Computed values

Compound; Symmetry; Theory; Result
Cs3CdMn2Cl9; P-3m1; r2SCAN+U+rVV10; "m*_DOS (electrons) 0.37 m_0; N_c at 300 K 5.7e+18 cm^-3; separation between the lowest conduction band and the next one of the same spin 1.33 eV; hole effective mass 4.0 m_0; density-of-states mass m_d* for holes 12 m_0; 300 K effective density of valence-band states N_V 9.9e+20 cm^-3"
InPdHfLi; F-43m, cubic; DFT (r2SCAN); "m*_DOS (electrons) 2.3 m_0; N_c at 300 K 9e+19 cm^-3; energy difference between the first and second conduction bands 1.28 eV; hole effective mass 0.56 m_0; density-of-states mass m_d* for holes 3.0 m_0; 300 K effective density of valence-band states N_V 1.3e+20 cm^-3"
Pr2LaN3; Immm, orthorhombic; DFT (r2SCAN); "m*_DOS (electrons) 0.44 m_0; N_c at 300 K 7.4e+18 cm^-3; energy difference between the first and second conduction bands 1.14 eV; hole effective mass 0.34 m_0; density-of-states mass m_d* for holes 1.3 m_0; 300 K effective density of valence-band states N_V 3.6e+19 cm^-3"
Na2Ca3CeSe6; C2/m; r2SCAN+rVV10; "m*_DOS (electrons) 36 m_0; N_c at 300 K 5.4e+21 cm^-3; energy difference between the first and second conduction bands 0.13 eV; hole effective mass 2.0 m_0; density-of-states mass m_d* for holes 3.0 m_0; 300 K effective density of valence-band states N_V 1.3e+20 cm^-3"
In2CdBaCl6; R-3, rhombohedral; r2SCAN+rVV10; "m*_DOS (electrons) 1.8 m_0; N_c at 300 K 6.3e+19 cm^-3; energy difference between the first and second conduction bands 0.36 eV; hole effective mass 1.6 m_0; density-of-states mass m_d* for holes 1.5 m_0; 300 K effective density of valence-band states N_V 4.6e+19 cm^-3"
V8Tl2O21; C2/m, monoclinic; DFT (r2SCAN); "m*_DOS (electrons) 3.0 m_0; N_c at 300 K 1.3e+20 cm^-3; energy difference between the first and second conduction bands 0.32 eV; hole effective mass 4.3 m_0; density-of-states mass m_d* for holes 6.7 m_0; 300 K effective density of valence-band states N_V 4.4e+20 cm^-3"
C16H16O3; P-1, triclinic; r2SCAN+rVV10; "m*_DOS (electrons) 12 m_0; N_c at 300 K 1e+21 cm^-3; energy difference between the first and second conduction bands 0.00 eV; hole effective mass 17 m_0; density-of-states mass m_d* for holes 12 m_0; 300 K effective density of valence-band states N_V 1e+21 cm^-3"
Ta2AmO7; C2/m, monoclinic; DFT (r2SCAN); "m*_DOS (electrons) 7.4 m_0; N_c at 300 K 5e+20 cm^-3; separation between the lowest conduction band and the next one of the same spin 0.01 eV; ΔE from CBM to opposite-spin CBM 2.17 eV; hole effective mass 9.4 m_0; density-of-states mass m_d* for holes 4.9 m_0"